## orthorhombic NaGe2N3 in Cmc2_1
r2SCAN, averaged at 300 K results
⟨m_h*⟩: 2.27 m0

## cubic HfSn in P2_13
DFT-r2SCAN results
magnetic moment: 0.00 Bohr magnetons per atom

## rhombohedral In6WO12 in R-3
r2SCAN, of the electrons alone, at long wavelengths results
refr. index: 2.198
birefringence Δn: 0.063

## orthorhombic Na4AuTl in Fmmm
r2SCAN, for the best-conducting or the mean polarisation results
ħω_p of the lowest plasmon (most conductive polarisation or polarisation average): 8.45 eV

## monoclinic LiLa2O2(PO4) in P2/c
DFT-r2SCAN results
magnetic moment: 0.00 Bohr magnetons per atom

## hexagonal NaSn2 in P6/mmm
DFT-PBEsol results
electron-phonon-coupling-weighted log-average phonon energy: 8.3 meV
clean-limit London penetration depth: 43 nm
coherence length ξ of the defect-free superconductor: 341 nm
spread of SC gap Δ(k) over the FS: 35 %
λ × mean-squared phonon energy: 71 meV²
B_c(0 K): 17 mT

## rhombohedral ScInF6 in R-3
DFT-r2SCAN results
density: 3.65 g/cm³
energy relative to competing phases: 1 meV atom⁻¹

## tetragonal K2PtH4 in P4_2/mnm
r2SCAN+rVV10 results
volume: 17.5 Å^3/atom